Calculated properties

## (110) Ge3 Ta5 surface (space group #140), top layer half a layer of Ge, then 2 Ta
r2SCAN results
average surface stress (f_xx + f_yy)/2 (positive in tension): 4.0 N/m

## (101) As1 F1 Sr1 Zn1 surface (space group #129), top layer Sr, then ZnF, from the bulk band edges
r2SCAN results
electron affinity (EA): 1.59 eV

## (20-1) Sc2 Y1 surface (space group #12), top layer Y, then 2 Sc
r2SCAN results
E_surf: 1.15 J m⁻²

## ZrS2 (space group R-3m), Al on Zr's site, in the growth that favours it most
r2SCAN+rVV10 with HSE06 band edges results
remark: further charges may be stable
formation energy (E_F = E_g/2): 1.15 eV

## Sn0.933C0.067 (space group Fd-3m), random alloy
r2SCAN results
cell volume per atom: 32.3 Å3/atom

## ordered ZnTe0.125Se0.875 (space group #216), zinc vacancy (V_Zn), site multiplicity 16, Wyckoff letter e, coordinates 0.62 0.62 0.62
r2SCAN with HSE06 band edges results
remark: further charges may be stable
no. of unpaired electrons for defect charge -1: 1
no. of unpaired electrons for defect charge -2: 0.00

## S2 Sc2 Se1 (space group #71), sulfur vacancy (V_S)
r2SCAN with HSE06 band edges results
remark: further charges may be stable
ZPL energy for hole capture by the +1 charge state: 1.55 eV
reorganisation energy λ for hole capture by a centre of charge +1: 0.52 eV
mean energy of the phonons coupled to hole capture by a centre of charge +1: 30 meV
lower bound on the Huang–Rhys factor S for hole capture in charge state +1: 17.4
ΔE_b (classical, nonradiative hole capture, q = +1): 0.51 eV
peak photon energy emitted if hole capture by the +1 charge state is radiative: 1.03 eV

## Ruddlesden-Popper Ba2ZrO4, oxygen vacancy (V_O), site multiplicity 4, Wyckoff letter e, coordinates 0 0 0.16
r2SCAN with HSE06 band edges results
remark: further charges may be stable
trap level E_t − E_v (2+/+): 2.94 eV
trap depth E_c − E_t (2+/+): 1.66 eV
trap level E_t − E_v (+/0): 4.18 eV
trap depth E_c − E_t (+/0): 0.42 eV

## CsK2Sb (space group Fm-3m), Fe on K's site, in the growth that favours it most
r2SCAN+rVV10 with HSE06 band edges results
E_f(q = +2, E_F = E_VBM): 1.84 eV
E_f(q = +1, E_F = E_VBM): 1.78 eV
E_f(q = 0, E_F = E_VBM): 2.84 eV
E_f(q = -1, E_F = E_VBM): 3.68 eV
E_f(q = -2, E_F = E_VBM): 5.73 eV
E_f(q = -3, E_F = E_VBM): 8.04 eV

## V3TeI4Br3 (space group P1)
r2SCAN+U+rVV10 results
monolayer electron affinity: 5.37 eV
net magnetic moment of the monolayer: 6 μB per formula unit
vertical distance between the top and bottom atoms of a layer: 3.40 Å
stacking period per layer in the parent crystal: 6.51 Å
min. interlayer contact length: 3.92 Å

## AgV(SO4)2 (space group R-3), (10-11) surface, ending in half a plane of VO2 over O
r2SCAN+U results
perpendicular relaxation of the outermost vanadium atoms away from the slab's central plane: -0.88 Å

## hexagonal cadmium selenide, cadmium self-interstitial (Cd_i)
r2SCAN+rVV10 with HSE06 band edges results
remark: further charges may be stable
ZPL energy for hole capture by the +1 charge state: 1.33 eV
reorganisation energy λ for hole capture by a centre of charge +1: 0.44 eV
mean energy of the phonons coupled to hole capture by a centre of charge +1: 15 meV
lower bound on the Huang–Rhys factor S for hole capture in charge state +1: 28.9
ΔE_b (classical, nonradiative hole capture, q = +1): 0.45 eV
peak photon energy emitted if hole capture by the +1 charge state is radiative: 0.89 eV

## InAl3N4 (space group Cm), (001) surface, ending in Al over N and N, from the bulk band edges
r2SCAN results
electron affinity (EA): 2.75 eV

## (10-14) Ga1 O12 P3 Zr2 surface (space group #167), top layer ZrO2, then O
r2SCAN results
perpendicular relaxation of the outermost zirconium atoms away from the slab's central plane: -0.31 Å
perpendicular relaxation of the outermost oxygen atoms away from the slab's central plane: 0.15 Å

## (001) Bi1 Rb1 S4 Si1 surface (space group #14), top layer Rb, then S, from the bulk band edges
r2SCAN+rVV10 results
ionisation energy: 4.16 eV

## rock-salt YSe (space group Fm-3m), (111) surface, ending in half a plane of Se over Y
r2SCAN results
perpendicular relaxation of the outermost selenium atoms away from the slab's central plane: -0.06 Å

## (001) Mo2 O9 Zn3 surface (space group #11), top layer O, then O and Mo, from the bulk band edges
HSE06 results
electron affinity (EA): 4.52 eV

## MgGeAs2 (space group I-42d), neutral Ge vacancy, Ge-rich
r2SCAN results
remark: ends as As on Ge's site beside a vacancy of As
change in net magnetic moment: 0.0 Bohr magnetons

## La2Bi (space group I4/mmm), (110) surface, ending in half a plane of La over LaBi
r2SCAN+rVV10 results
average surface stress (f_xx + f_yy)/2 (positive in tension): 0.7 N/m

## (110) Mg2 Rh1 Zn1 surface (space group #63), top layer half a layer of Zn, then Mg
r2SCAN results
workfunction: 3.85 eV

## monoclinic SiP2O7 (space group P21/c), (001) surface, ending in O over P
r2SCAN results
E_surf: 0.81 J m⁻²

## (001) Cr1 P1 Ta1 surface (space group #62), top layer Cr, then P
r2SCAN results
workfunction: 4.19 eV

## LiEuSb (space group Pnma), (101) surface, ending in Sb over 2 Eu
r2SCAN+rVV10 results
perpendicular relaxation of the outermost antimony atoms away from the slab's central plane: -0.17 Å

## As1 Bi2 S2 (space group #12), chlorine on the sulfur site (Cl_S), Wyckoff position 4i (0.47, 0, 0.76)
HSE06 results
trap level E_t − E_v (+/0): 0.68 eV
trap depth E_c − E_t (+/0): 0.00 eV

## Zn0.75Mg0.25GeO3 (space group #148), random substitutional alloy
r2SCAN results
energy of mixing: -0.8 meV per atom
solid-solution interaction parameter W: -0.021 eV per shared site
D_calc: 5.94 g/cm³
(V − V_Vegard)/V_Vegard: 0.0 %

## spinel zinc gallate (space group #227), gallium antisite on the zinc site (Ga_Zn), Δμ at the growth limit of lowest defect ΔH_f
r2SCAN with HSE06 band edges results
formation energy (E_F = E_g/2): -1.54 eV

## (110) B4 S7 Sr1 surface (space group #31), top layer B, then S, from the bulk band edges
r2SCAN results
electron affinity (EA): 3.12 eV

## Hf(S0.3705Se0.6295)2 (space group #164), random substitutional alloy
r2SCAN+rVV10 results
formation enthalpy: -1.64 eV atom⁻¹

## C22H12N4 (space group #2), sulfur on the nitrogen site (S_N), Wyckoff position 2i (0.39, 0.5, 0.82)
r2SCAN+rVV10 with HSE06 band edges results
remark: further charges may be stable
no. of unpaired electrons for defect charge 0: 1

## (011) K2 Mn1 P2 S6 surface (space group #14), top layer KS2, then K, from the bulk band edges
HSE06 results
electron affinity (EA): 2.17 eV

## (0001) Cr1 S3 Sc1 surface (space group #148), top layer Sc, then 3 S
r2SCAN results
perpendicular relaxation of the outermost scandium atoms away from the slab's central plane: -1.95 Å

## (110) Cu7 O12 Y1 surface (space group #204), top layer half a layer of O, then O, from the bulk band edges
HSE06 results
ionisation energy: 6.92 eV